Q: What does r2SCAN with half a core hole give for an O atom (neighbours Ga at 1.85 Å (which has 5 O), Zn at 1.92 Å (4 O), Zn at 1.94 Å (4 O)) in a-InGaZnO (In:Ga:Zn = 1:3:2) (melt-quench model no. 3, without defects, 1 eV smearing, energy calibration from the experimental ZnO peak position) (remark: not checked against measurements; a learned potential made the glass)?
A: The O K-edge σ$_{abs}$ at peak 1 of 3 is 1.38 Mb, the oxygen K-edge photoabsorption cross section at peak 2 of 3 is 0.55 Mb and the peak absorption cross section σ$_{peak}$ at the oxygen K edge (3rd peak out of 3) is 0.55 Mb.

Q: What does r2SCAN with half a core hole give for an O atom (of a hydroxyl; neighbours Ga at 1.88 Å (which has 4 O), In at 2.15 Å (5 O); H at 0.966 Å; 0.97 Å from the defect) at interstitial H (charge +1; as a hydroxyl; nearest metals Ga at 2.4 Å, In at 2.6 Å, Zn at 3.2 Å, Zn at 3.4 Å and Ga at 3.8 Å) in amorphous InGaZnO4 of low density (5.24 g/cm³) (1 eV broadening, energy scale calibrated to ZnO's measured peak) (remark: not checked against measurements; a learned potential made the glass; the structure isn't a minimum in HSE06)?
A: The O K-edge σ$_{abs}$ at peak 1 of 4 is 1.10 Mb, the oxygen K-edge photoabsorption cross section at peak 2 of 4 is 1.21 Mb, the peak absorption cross section σ$_{peak}$ at the oxygen K edge (3rd peak out of 4) is 0.93 Mb and the cross section at the 4th of 4 maxima in the O K-edge XANES is 0.67 Mb.

Q: What does r2SCAN with half a core hole give for an O atom (neighbours In at 2.12 Å (which has 6 O), In at 2.19 Å (6 O), In at 2.20 Å (6 O)) in a-InGaZnO (In:Ga:Zn = 10:1:1) (melt-quench model no. 1, without defects, 1 eV smearing, energy calibration from the experimental ZnO peak position) (remark: not checked against measurements; a learned potential made the glass)?
A: The O K-edge σ$_{abs}$ at peak 1 of 2 is 1.11 Mb and the oxygen K-edge photoabsorption cross section at peak 2 of 2 is 0.84 Mb.

Task: estimate the r2SCAN with a full core hole result for an O atom (of a hydroxyl; neighbours In at 2.08 Å (which has 5 O), In at 2.19 Å (6 O); H at 0.970 Å; 0.97 Å from the defect) at interstitial H (charge +1; as a hydroxyl; nearest metals In at 2.6 Å, In at 2.6 Å, Ga at 2.8 Å, In at 2.8 Å and In at 3.2 Å) in amorphous In-Ga-O with In:Ga = 3:1 (1 eV broadening, energies calibrated against the measured ZnO peak) (remark: not checked against measurements; a learned potential made the glass; includes a lasting rearrangement of the glass).
Answer: O K-edge σ$_{abs}$ at peak 1 of 3 1.48 Mb, oxygen K-edge photoabsorption cross section at peak 2 of 3 0.76 Mb and peak absorption cross section σ$_{peak}$ at the oxygen K edge (3rd peak out of 3) 0.43 Mb

Q: What does LAK with a full core hole on r2SCAN geometries give for an O atom (neighbours In at 2.09 Å (which has 6 O), In at 2.14 Å (6 O), In at 2.15 Å (5 O), Zn at 2.15 Å (5 O)) in a-InGaZnO (In:Ga:Zn = 2:2:1) (melt-quench model no. 2, without defects, 1 eV smearing, energy calibration from the experimental ZnO peak position) (remark: not checked against measurements; a learned potential made the glass)?
A: The O K-edge σ$_{abs}$ at peak 1 of 2 is 1.17 Mb and the oxygen K-edge photoabsorption cross section at peak 2 of 2 is 0.81 Mb.

Task: estimate the r2SCAN with a full core hole result for an O atom (neighbours In at 2.08 Å (which has 6 O), In at 2.14 Å (5 O), In at 2.15 Å (5 O), In at 2.63 Å (5 O); 2.65 Å from the defect) at an O vacancy (charge 0; the missing O was bonded to 3 In; nearest metals In at 1.8 Å, In at 1.8 Å, In at 2.1 Å, Ga at 3.6 Å and Zn at 3.7 Å) in a-InGaZnO (In:Ga:Zn = 3:1:2) (1 eV broadening, energies calibrated against the measured ZnO peak) (remark: not checked against measurements; a learned potential made the glass).
Answer: O K-edge σ$_{abs}$ at peak 1 of 2 1.09 Mb and oxygen K-edge photoabsorption cross section at peak 2 of 2 0.66 Mb

Task: estimate the r2SCAN with half a core hole result for an O atom (neighbours Ga at 1.86 Å (which has 4 O), Zn at 1.88 Å (4 O), In at 2.10 Å (5 O)) in a-InGaZnO (In:Ga:Zn = 2:1:2) (melt-quench model no. 2, without defects, 1 eV smearing, energy calibration from the experimental ZnO peak position) (remark: not checked against measurements; a learned potential made the glass).
Answer: O K-edge σ$_{abs}$ at peak 1 of 3 1.00 Mb, oxygen K-edge photoabsorption cross section at peak 2 of 3 1.40 Mb and peak absorption cross section σ$_{peak}$ at the oxygen K edge (3rd peak out of 3) 0.59 Mb

Task: estimate the LAK with a full core hole on r2SCAN geometries result for an O atom (neighbours Zn at 1.96 Å (which has 4 O), Zn at 1.99 Å (4 O), In at 2.15 Å (6 O), In at 2.16 Å (6 O)) in a-InGaZnO (In:Ga:Zn = 2:1:1) (defect-free cell from quench 4, reconstructed into a lower-energy geometry, 1 eV spectral smearing, energy scale anchored to the experimental peak of ZnO) (remark: not checked against measurements; a learned potential made the glass).
Answer: O K-edge σ$_{abs}$ at peak 1 of 4 0.90 Mb, oxygen K-edge photoabsorption cross section at peak 2 of 4 0.89 Mb, peak absorption cross section σ$_{peak}$ at the oxygen K edge (3rd peak out of 4) 0.77 Mb and cross section at the 4th of 4 maxima in the O K-edge XANES 0.34 Mb

Q: What does r2SCAN with half a core hole give for an O atom (neighbours Ga at 1.86 Å (which has 4 O), Ga at 1.87 Å (4 O), In at 2.18 Å (6 O)) in amorphous In-Ga-Zn oxide (In:Ga:Zn = 4:2:3) (defect-free, quenched sample 3, 1 eV broadening, energy scale calibrated to ZnO's measured peak) (remark: not checked against measurements; a learned potential made the glass)?
A: The O K-edge σ$_{abs}$ at peak 1 of 3 is 1.00 Mb, the oxygen K-edge photoabsorption cross section at peak 2 of 3 is 1.32 Mb and the peak absorption cross section σ$_{peak}$ at the oxygen K edge (3rd peak out of 3) is 0.50 Mb.

Task: estimate the r2SCAN with a full core hole result for an O atom (of a hydroxyl; neighbours Zn at 1.98 Å (which has 4 O), In at 2.17 Å (5 O), Zn at 2.33 Å (5 O); H at 0.996 Å; 1.0 Å from the defect) at interstitial H (charge +1; as a hydroxyl; nearest metals Zn at 2.5 Å, In at 2.6 Å, Zn at 2.6 Å, Zn at 2.6 Å and Zn at 2.6 Å) in amorphous In-Zn-O with In:Zn = 1:3 (1 eV broadening, energies calibrated against the measured ZnO peak) (remark: not checked against measurements; a learned potential made the glass).
Answer: O K-edge σ$_{abs}$ at peak 1 of 2 1.14 Mb and oxygen K-edge photoabsorption cross section at peak 2 of 2 1.70 Mb

Q: What does r2SCAN with a full core hole give for an O atom (neighbours Ga at 1.88 Å (which has 4 O), In at 2.17 Å (6 O), In at 2.24 Å (6 O), In at 2.38 Å (5 O)) in a-InGaZnO (In:Ga:Zn = 3:1:1) (melt-quench model no. 1, without defects, 1 eV smearing, energy calibration from the experimental ZnO peak position) (remark: not checked against measurements; a learned potential made the glass)?
A: The O K-edge σ$_{abs}$ at peak 1 of 3 is 1.50 Mb, the oxygen K-edge photoabsorption cross section at peak 2 of 3 is 0.68 Mb and the peak absorption cross section σ$_{peak}$ at the oxygen K edge (3rd peak out of 3) is 0.62 Mb.

Task: estimate the LAK with a full core hole on r2SCAN geometries result for an O atom (neighbours Ga at 1.80 Å (which has 4 O), Ga at 1.96 Å (5 O), In at 2.05 Å (7 O)) in amorphous In-Ga-O with In:Ga = 1:1 (melt-quench model no. 1, without defects, 1 eV smearing, energy calibration from the experimental ZnO peak position) (remark: not checked against measurements; a learned potential made the glass).
Answer: O K-edge σ$_{abs}$ at peak 1 of 3 1.10 Mb, oxygen K-edge photoabsorption cross section at peak 2 of 3 0.64 Mb and peak absorption cross section σ$_{peak}$ at the oxygen K edge (3rd peak out of 3) 0.76 Mb

Task: estimate the LAK with a full core hole on r2SCAN geometries result for an O atom (neighbours Zn at 1.95 Å (which has 5 O), Zn at 1.98 Å (4 O), Zn at 2.07 Å (5 O), In at 2.24 Å (6 O)) in amorphous In-Zn-O with In:Zn = 1:1 (melt-quench model no. 2, without defects, 1 eV smearing, energy calibration from the experimental ZnO peak position) (remark: not checked against measurements; a learned potential made the glass).
Answer: O K-edge σ$_{abs}$ at peak 1 of 2 0.95 Mb and oxygen K-edge photoabsorption cross section at peak 2 of 2 1.12 Mb

Q: What does r2SCAN with half a core hole give for an O atom (neighbours Zn at 1.90 Å (which has 4 O), Zn at 1.91 Å (4 O), In at 2.00 Å (4 O); 3.73 Å from the defect) at an O vacancy (charge +2; the missing O was bonded to 1 Ga and 2 Zn; nearest metals Ga at 1.8 Å, Zn at 2.6 Å, Zn at 3.0 Å, Zn at 3.3 Å and Zn at 3.5 Å) in a-InGaZnO (In:Ga:Zn = 1:3:6) (1 eV broadening, energies calibrated against the measured ZnO peak) (remark: not checked against measurements; a learned potential made the glass; includes a lasting rearrangement of the glass)?
A: The O K-edge σ$_{abs}$ at peak 1 of 3 is 1.28 Mb, the oxygen K-edge photoabsorption cross section at peak 2 of 3 is 0.52 Mb and the peak absorption cross section σ$_{peak}$ at the oxygen K edge (3rd peak out of 3) is 0.43 Mb.

Q: What does LAK with a full core hole on r2SCAN geometries give for an O atom (neighbours Zn at 2.08 Å (which has 4 O), Zn at 2.12 Å (5 O), In at 2.15 Å (6 O), In at 2.18 Å (6 O)) in amorphous In-Ga-Zn oxide (In:Ga:Zn = 1:1:4) (defect-free, quenched sample 2, 1 eV broadening, energy scale calibrated to ZnO's measured peak) (remark: not checked against measurements; a learned potential made the glass)?
A: The O K-edge σ$_{abs}$ at peak 1 of 3 is 1.01 Mb, the oxygen K-edge photoabsorption cross section at peak 2 of 3 is 0.62 Mb and the peak absorption cross section σ$_{peak}$ at the oxygen K edge (3rd peak out of 3) is 0.66 Mb.

Task: estimate the LAK with a full core hole on r2SCAN geometries result for an O atom (neighbours Zn at 1.92 Å (which has 4 O), In at 2.15 Å (5 O), In at 2.25 Å (6 O), In at 2.33 Å (6 O)) in a-InGaZnO (In:Ga:Zn = 5:1:6) (melt-quench model no. 4, without defects, 1 eV smearing, energy calibration from the experimental ZnO peak position) (remark: not checked against measurements; a learned potential made the glass).
Answer: O K-edge σ$_{abs}$ at peak 1 of 3 1.09 Mb, oxygen K-edge photoabsorption cross section at peak 2 of 3 0.83 Mb and peak absorption cross section σ$_{peak}$ at the oxygen K edge (3rd peak out of 3) 0.36 Mb